| formula | space group | system | method | remark | result |
|---|---|---|---|---|---|
| NaZnN | I4/mmm | - | r2SCAN+rVV10 | - | ΔE_f -0.1 eV atom⁻¹ |
| Ti2Cu2GeSi | Pmn2_1 | - | r2SCAN | - | volume per atom 14 Å³/atom |
| LaCo3Pt2 | P6/mmm | (21-30) slab | r2SCAN | - | E_surf 1.5 J/m^2 |
| Be2SnSiAs4 | P2_1 | - | r2SCAN | - | net magnetic moment μ 0.0 μB/atom |
| CoNiSi2 | P2_1 | (10-1) slab, no spin | r2SCAN | - | E_surf 1.4 J/m^2 |
| Th9In2As8 | R-3m | (10-119) surface | r2SCAN | - | r2SCAN molecular adsorption energy of H2 -0.21 eV |
| K8FeSb7S16 | P-1 | - | r2SCAN+rVV10 | - | mass per unit volume 3.15 g/cm3; formation energy ΔE_cp relative to the most competing phases 22 meV atom⁻¹; cohesive energy per atom 3.40 eV atom⁻¹ |
| Ni6Au11Ge7 | P2_1 | - | r2SCAN | - | calculated band gap 0.0 eV |
| tetragonal strontium tungsten oxide | - | (112) slab | r2SCAN+rVV10 | - | E_surf 0.8 J/m^2 |
| Co2Pt2N | I4/mmm | double counting: fixed, kelvin: 600 | r2SCAN+DMFT at 600 K with a fixed double counting, paramagnetic | - | charge gap of the paramagnetic DMFT solution 0.0 eV |
| CeSc2In9(BO3)12 | P3 | neutral oxygen vacancy (V_O) | r2SCAN | - | net moment change per monovacancy (ΔM_vac) 0.00 μB |
| WFe42Si13As2 | I4mm | - | r2SCAN | - | ΔE_f -0.2 eV atom⁻¹ |
| CaIn2Se4 | Fddd | - | HSE06+D3 | - | volume per atom 26 Å³/atom |
| KCuSe | P6_3/mmc | (11-24) slab | r2SCAN+rVV10 | about 0.4 eV less on a face of like energy | E_vac − E_VBM (semilocal DFT) 3.07 eV; semilocal EA 2.43 eV |
| Nb2Mo2O11 | Imm2 | - | r2SCAN+rVV10 | - | net magnetic moment μ 0.0 μB/atom |
| CaZn2P2 | P-3m1 | - | r2SCAN | - | mass per unit volume 4.07 g/cm3; formation energy ΔE_cp relative to the most competing phases -105 meV atom⁻¹; cohesive energy per atom 3.21 eV atom⁻¹ |